Simulation summary

formula, system, method, remark, result
"CH2OH(ads) → HCHO(ads) + H(ads) on NiSi(010) (Ni/Si termination, b < a < c)", -, harmonic transition-state theory on rev-vdW-DF2, this method missed its lab check on barriers, "log10(k_1/s⁻¹), forward step, T = 200 °C 11.1; log10(k_1/s⁻¹), forward step, T = 300 °C 11.4; log10(k_1/s⁻¹), forward step, T = 400 °C 11.7; common logarithm of the rate constant of the back reaction in s⁻¹ per site, at 300 °C and unit coverages 3.2"
bare (0001) face of ruthenium, "reaction [C2H2N3]H* + Hf(NMe2)4 → [C2H2N3]Hf(NMe2)3* + HNMe2 (Hf(NMe2)4 = tetrakis(dimethylamido)hafnium) at a full inhibitor layer of 1,2,4-triazole (bound by triazole → C2H3N3*; 3.8 per nm²), A = 1.57 nm², P = 10 Pa", transition-state theory on optB88-vdW//r2SCAN+rVV10, not checked against measurements; with estimated vibrations, "lg(r_net / s⁻¹) per site, competing pathways excluded, T = 150 °C -6.1; lg(r_net / s⁻¹) per site, competing pathways excluded, T = 250 °C -6.2; lg(r_net / s⁻¹) per site, competing pathways excluded, T = 350 °C -6.3"